{"formula": "In₂PSb", "sg": "P3m1", "case": "[0001] axis strained uniaxially by +0.5%", "xc": "LDA", "ΔE vs. the undeformed cell [meV/atom]": 0.221, "applied uniaxial stress (σ > 0 for tension) [GPa]": 0.485}
{"formula": "TaZr₂N₃", "sg": "I4/mmm", "case": "[100] axis strained uniaxially by +1.5%", "xc": "PBEsol", "remark": "doubtful", "ΔE vs. the undeformed cell [meV/atom]": 1.962}
{"formula": "CuGaSSe", "sg": "Cc", "case": "(100) biaxial strain, ε = +1.2%", "xc": "PET-MAD-S 1.6 (machine-learned potential)", "ΔE vs. the undeformed cell [meV/atom]": 2.436, "mean biaxial stress (tension positive) [GPa]": 1.618}
{"formula": "Ba2YCu3O8", "sg": "P4/mmm", "case": "-3% biaxial strain in the (001) plane", "xc": "SevenNet-l3i5 (machine-learned potential)", "ΔE vs. the undeformed cell [meV/atom]": 20.86, "mean biaxial stress (tension positive) [GPa]": -9.014}
{"formula": "ZrTi3Si8", "sg": "Amm2", "case": "-0.75% uniaxial strain along [100]", "xc": "PET-MAD-S 1.6 (machine-learned potential)", "ΔE vs. the undeformed cell [meV/atom]": 0.584, "applied uniaxial stress (σ > 0 for tension) [GPa]": -1.677}
{"formula": "HfSnSeS₃", "case": "isolated sheet, uniaxial ε = +2% along the shortest lattice translation", "xc": "CHGNet 0.3.0 (machine-learned potential)", "ΔE vs. the undeformed cell [meV/atom]": 1.282, "σ_2D (uniaxial, tensile positive) [N/m]": 0.500}
{"formula": "B1 BaSe", "case": "(001) biaxial strain, ε = +0.75%", "xc": "PBE", "ΔE vs. the undeformed cell [meV/atom]": 0.929, "mean biaxial stress (tension positive) [GPa]": 0.647}
{"formula": "Hf₅Zr₃N₈", "sg": "Cm", "case": "[010] axis strained uniaxially by -1%", "xc": "PBEsol", "remark": "doubtful", "ΔE vs. the undeformed cell [meV/atom]": 1.396}